Calculated properties

Calculations on the reaction CH3N(C)CH3* + O* → CH3N(C)CH2* + OH* on the Ru(0001) surface with harmonic transition-state theory on RPBE//rev-vdW-DF2 yield a log10 of the forward rate constant in s⁻¹ (200 °C, per site at unit coverages) of -2.7, a log10 of the forward rate constant in s⁻¹ (300 °C, per site at unit coverages) of 0.1, a log10 of the forward rate constant in s⁻¹ (400 °C, per site at unit coverages) of 2.1 and a log10 of the backward rate constant in s⁻¹ (300 °C, per site at unit coverages) of 7.3.